AM05 run on Cu3BiS4 (I-42m), neutral Bi vacancy, 32-atom cell, from the pure elements (remark: doubtful: it includes the strain energy of another functional's geometry) finished: formation energy = 2.8 eV
vdW-DF2 run on Mo2STe3 (P-6m2), neutral Mo vacancy (site 2 of 3), 36-atom cell, from the pure elements (remark: doubtful: it includes the strain energy of another functional's geometry) finished: formation energy = 1.9 eV
r2SCAN run on Br₂O₅Sb₄ (#14), neutral hydrogen in an interstitial position, 44-atom supercell, referenced to the pure elements finished: formation energy = 1.6 eV
r2SCAN run on Pt3Pd4Au (C2/m), neutral Au-on-Pd antisite (next to 3 Au, 4 Pd and 5 Pt), 32-atom cell, from the pure elements finished: formation energy = 0.1 eV
PBEsol run on In₄Pd₂Rh (#139), neutral rhodium antisite on the indium site, 28-atom supercell, referenced to the pure elements finished: formation energy = 0.7 eV
SevenNet-0 (machine-learned potential) run on beta-NTa₂, neutral missing nitrogen atom (site 1 of 2), N-rich environment, 27 atoms per supercell finished: formation energy = 2.9 eV
r2SCAN run on MgHfPtZn (F-43m), neutral Hf-on-Pt antisite, 32-atom cell, from the pure elements finished: formation energy = 4.6 eV
HSE06 run on AgNi₅Se₈ (#119), neutral silver antisite on the nickel site (6-fold site), 28-atom supercell, referenced to the pure elements (remark: doubtful: it includes the strain energy of another functional's geometry) finished: formation energy = 1.8 eV
LAK run on CrF₄Sr (#140), neutral chromium antisite on the strontium site, 24-atom supercell, referenced to the pure elements (remark: doubtful: it includes the strain energy of another functional's geometry) finished: formation energy = 5.4 eV
vdW-DF-cx run on IrNiY₂ (#123), neutral iridium antisite on the nickel site, 32-atom supercell, referenced to the pure elements (remark: doubtful: it includes the strain energy of another functional's geometry) finished: formation energy = -0.9 eV
PBEsol run on CHf₄N₇Zr₄ (#8), neutral missing zirconium atom (site 2 of 4), 48-atom supercell, referenced to the pure elements finished: formation energy = 3.3 eV
r2SCAN+rVV10 run on Al₄As₃InSb₂ (#8), neutral missing antimony atom (site 2 of 2), 30-atom supercell, referenced to the pure elements (remark: doubtful: it includes the strain energy of another functional's geometry) finished: formation energy = 3.3 eV
MACE-MPA-0 (machine-learned potential) run on N₃Zr₄ (#139), neutral oxygen in an interstitial position, N-rich environment, 35 atoms per supercell finished: formation energy = -4.6 eV
BLYP run on Ba₂Se₃ (#36), neutral missing barium atom, Se-rich environment, 30 atoms per supercell (remark: doubtful: it includes the strain energy of another functional's geometry) finished: formation energy = 0.3 eV
r2SCAN run on Mg₂Pb₃S₄Se (#12), neutral missing lead atom (next to 3 S and 3 Se), 30-atom supercell, referenced to the pure elements finished: formation energy = 2.0 eV
PET-OMat-S (machine-learned potential) run on Hf₄SSe₄Te₃ (#1), neutral missing hafnium atom (next to 2 S and 4 Se), 24-atom supercell, referenced to the pure elements (remark: doubtful: it includes the strain energy of another functional's geometry) finished: formation energy = 6.0 eV
r2SCAN run on In₇P₅Sb₂ (#160), neutral missing phosphorus atom (site 5 of 5), 42-atom supercell, referenced to the pure elements finished: formation energy = 2.3 eV
MACE-MPA-0 (machine-learned potential) run on NbWMo2Se8 (Imm2), neutral Se vacancy (site 4 of 4), 24-atom cell, from the pure elements (remark: doubtful: it includes the strain energy of another functional's geometry) finished: formation energy = 2.6 eV
HSE06+D3(BJ) run on RbTaSBr4 (C2), neutral O interstitial, 28-atom cell, from the pure elements (remark: doubtful: it includes the strain energy of another functional's geometry) finished: formation energy = -1.1 eV
PBEsol run on Pb₆SSe₂Te₃ (#1), neutral missing lead atom (next to 2 Se and 4 Te), 24-atom supercell, referenced to the pure elements finished: formation energy = 1.9 eV
optB88-vdW run on Mg2TiSn (P4/mmm), neutral N interstitial, 32-atom cell, from the pure elements (remark: doubtful: it includes the strain energy of another functional's geometry) finished: formation energy = -2.6 eV
r2SCAN run on FrRb₃Se₂ (#115), neutral missing rubidium atom (site 3 of 3), 24-atom supercell, referenced to the pure elements finished: formation energy = 2.8 eV
PBEsol run on MnAlB (C2/m), neutral Al vacancy, 36-atom cell, from the pure elements finished: formation energy = 2.2 eV
HSE06+D3(BJ) run on HfPt₄S₄Se₆ (#12), neutral missing selenium atom (site 3 of 3), 30-atom supercell, referenced to the pure elements (remark: doubtful: it includes the strain energy of another functional's geometry) finished: formation energy = 2.7 eV
HSE06 run on Ag₆InSn (#187), neutral tin antisite on the silver site (site 1 of 2), 24-atom supercell, referenced to the pure elements (remark: doubtful: it includes the strain energy of another functional's geometry) finished: formation energy = 0.7 eV
HSE06 run on LaPtSn (#157), neutral missing lanthanum atom, 27-atom supercell, referenced to the pure elements (remark: doubtful: it includes the strain energy of another functional's geometry) finished: formation energy = 3.8 eV
HSE06 run on Cu₃Rh₃S₈ (#166), neutral rhodium antisite on the copper site (4-fold site), 28-atom supercell, referenced to the pure elements (remark: doubtful: it includes the strain energy of another functional's geometry) finished: formation energy = -0.5 eV
HSE06 run on Ti10PtSb5 (I422), neutral Ti-on-Sb antisite (next to 2 Pt and 8 Ti), 32-atom cell, from the pure elements (remark: doubtful: it includes the strain energy of another functional's geometry) finished: formation energy = 1.1 eV
r2SCAN run on Ca₂Ir₃RuSi₄ (#115), neutral native ruthenium interstitial, 40-atom supercell, referenced to the pure elements (remark: doubtful) finished: formation energy = 3.0 eV
r2SCAN run on AsB₂Nb₅ (#69), neutral missing arsenic atom, 32-atom supercell, referenced to the pure elements finished: formation energy = 5.4 eV
r2SCAN run on AgBr₆Na₂Sb (#146), neutral silver antisite on the sodium site (site 2 of 2), 40-atom supercell, referenced to the pure elements finished: formation energy = 2.7 eV
r2SCAN+rVV10 run on C₆NNb₂Ti₅ (#1), neutral nitrogen antisite on the carbon site (site 4 of 6), 28-atom supercell, referenced to the pure elements finished: formation energy = -1.7 eV